DFT results

hexagonal Al$_4$SiC$_4$, (0001) plane strained biaxially by -3% by r2SCAN-L → directional harmonic mean hole mass ⟨1/m$_h$*⟩⁻¹ 1.061 m_e, E$_{strain}$ 33.19 meV/atom, direction-averaged in-plane stress σ$_{ip}$ (positive for tension) -16.61 GPa
GaLiK$_2$F$_6$ (space group Fm-3m, No. 225), at p = 10 GPa by PBEsol (remark: doubtful) → directional harmonic mean hole mass ⟨1/m$_h$*⟩⁻¹ 2.207 m_e